## SnPb5S5Te (space group P3m1, #156)
DFT (PBEsol) results
density of states within about 0.4 eV of the Fermi level: 0.090 states/eV per atom

## AuGdOSe (space group P4/nmm, #129)
PBEsol+SOC results
remark: doubtful: the gap is so narrow that the bands may be inverted
hole mass (harmonic mean over directions): 0.204 m_e

## Ni4VMg3 (space group R-3m, #166), on the lattice of Mg3VRh4
DFT (PBEsol) results
density of states within about 0.2 eV of the Fermi level: 0.835 states/eV per atom

## B2 CuTi
DFT (PBEsol) results
density: 6.579 g/cm³
mean distance to the nearest neighbour: 2.634 Å
lattice constant a: 3.041 Å
mean distance from the Cu site to its 8 nearest neighbours: 2.634 Å
measured: CuTi (amorphous): density = 6.25 g/cm³

## InPO (space group C2/m, #12)
rev-vdW-DF2 results
volume: 19.4 Å³/atom

## Be3Zn4S5Se2 (space group R3m)
DFT (r2SCAN) results
mean electron effective mass: 0.27 m_e

## W2TiCr2N5 (space group P-6m2, #187), P-6m2 order with 0% unlike pairs
DFT (PBEsol) results
density: 10.69 g/cm³
mean distance to the nearest neighbour: 2.087 Å
lattice constant a: 2.802 Å
lattice constant c: 26.95 Å

## B5P2AsSb2 (space group P1), P1 order with 67% unlike pairs
hybrid DFT (HSE06) results
computed band gap: 1.57 eV

## FeSc3N (space group Pm-3m, #221)
DFT (r2SCAN) results
net magnetic moment: 0.16 μB/atom

## CdAl7Ir2Sr2 (space group P2/m, #10)
DFT (PBEsol) results
remark: without LO-TO splitting
highest zone-center phonon frequency: 467 cm-1

## Co4Cu3 (space group I4/mmm), on the lattice of Co4Pt3
EAM (force field) results
elastic constant C44: 54.31 GPa
Poisson's ratio (Hill average): 0.366
longitudinal speed of sound in a polycrystal: 4.169 km/s
transverse speed of sound in a polycrystal: 1.919 km/s
elastic Debye temperature: 276.6 K

## Sc2W2BC2 (space group P1)
v2-sregTM results
density of states within about 0.4 eV of the Fermi level: 0.421 states/eV per atom